Computed values

L12 Cu3Ag (space group Pm-3m) was studied in TPSS, where its formation energy equals 0.08 eV/atom.